DFT results

compound	case	method	remark	thermodynamic charge-state transition energy (+2/0) measured from the valence band top of amorphous InGaZnO4 [eV]
near-interfacial V_O defect with one S atom added, a-SiO2 on a-InGaZnO4	depth in a-SiO2 = 0.3 Å, relative to interface 1	HISS	one site in one model; includes a wider rearrangement of the stack; its depth differs with its charge; the same calculation in HSE06 missed its lab check	2.16